Calculated properties

[r²SCAN] pristine Cu(111) after an uptake of 9.1 O atoms nm⁻², recoil ejection of O from the surface, oxygen at the very top of the slab, attached through 3 O–Cu bonds, recoiling perpendicularly outward, 0 K, 0.66 nm² cell: mean length of its O-Cu bonds to the surface (before the kick) = 1.83 Å, Bader charge of the kicked O (before the kick) = -0.99 e, mean Bader charge of the Cu bonded to it (before the kick) = 0.62 e
[r²SCAN] InAs (space group F4̄3m, No. 216), shear plane (111), shear direction [112̄], remaining stresses zero: shortest In-As distance (among the unstrained crystal's neighbours, at the highest stress) = 2.63 Å, longest In-As distance (among the unstrained crystal's neighbours, at the highest stress) = 2.71 Å
[RPBE on rescaled rev-vdW-DF2 geometries] inward S transport at the ε-TaN(101̄1) surface terminated by N, sulfur at 1.2 atoms/nm², surface-to-subsurface, from the lowest-energy surface site to the lowest-energy site 2.15–4.3 Å deep (remark: not checked against measurements; the saddle leads to a state with a displaced host atom): overall barrier (without zero-point energy) = 9.53 eV
[r2SCAN with HSE06 band edges] ferroelectric orthorhombic ZrO₂, Zr-site K (remark: the host's gap may be too narrow; the carriers probably lie mostly on the host's atoms): transition level above valence band (+3/+1) = 0.74 eV, transition level below conduction band (+3/+1) = 4.75 eV, transition level above valence band (+1/0) = 0.87 eV, transition level below conduction band (+1/0) = 4.63 eV
[r2SCAN on r2SCAN+rVV10 geometries] amorphous Si₄₀O₇₀ cell representing SiOₓ at x = 1.75, reaction Si-Si + HCl → Si-Cl + H-Si of one molecule with one Si-Si bond, avg. over 3 typical bond sites (remark: barely checked against measurements; the glass is a bond-switching model; probably about 0.2 eV too low, to judge by coupled cluster on molecules; many such bonds gave no path): transition-state energy (relative to the free gas and the empty glass) = 1.76 eV, activation barrier (from the molecule's lowest state beside the bond) = 1.74 eV
[rev-vdW-DF2] Ni(CH₂CHCH₂)* → Ni* + CH₂CHCH₂* (NiSi₂(111), Si-terminated, precovered with 7.8 Si nm⁻²), periodic surface cell of 1.15 square nanometres (remark: this method missed its lab check on clean surfaces' barriers; the saddle has no imaginary mode on a rigid slab; DFT didn't follow the whole path; the clean surface's value is doubtful; it binds differently on the clean surface): energy of the transition state less that on the clean surface, both relative to the gas = 0.47 eV
[r²SCAN] amorphous indium gallium oxide (1:5 In:Ga) with one O replaced by N, O site, first coordination shell in the undefected structure: 3 Ga at 1.84, 1.91, 1.95 Å (remark: a learned potential made the glass; not checked against measurements, and a related check on crystals missed; one site in one model): transition level above valence band (+1/-1) = 0.76 eV
[HSE06 on r2SCAN geometries] amorphous In-Ga-Zn oxide (In:Ga:Zn = 2:1:1), Zn atom (bonded to 3 O and 1 H; to 4 O without the defect; 1.88 Å from the defect) at an O vacancy holding one H (charge -1; as H on metal; the missing O was bonded to 1 In, 2 Ga and 1 Zn; nearest metals Ga at 1.6 Å, Ga at 1.6 Å, Zn at 2.1 Å, In at 2.1 Å and In at 3.7 Å) (remark: such values missed their lab check; a learned potential made the glass; it may ionize in a larger cell; metals trap two of the electrons, and in HSE06 such forms are almost never as stable as charge +1): quadrupole coupling C_Q of ⁶⁷Zn = 33.9 MHz